Crystal & Symmetry & Case & Functional & Remark & Result \\
\hline
monoclinic HfVSe4 & C2/m, no. 12 & two-dimensional crystal, 2 layers & rev-vdW-DF2 & - & average DOS within approximately ±0.2 eV of the Fermi level 0.469 states/eV per atom; electron spin polarization in an energy window around EF 77.09 %; highest spin magnetic moment among all atomic sites 1.187 μ_B \\
CsCdF3 & R-3m & Ca substituting for Cs, under +3% of biaxial strain in the (111) plane (on the ordered crystal's own axes), 1 in 8 & revPBE & doubtful & total magnetization of the cell 0.000 μ_B; highest spin magnetic moment among all atomic sites 0.000 μ_B \\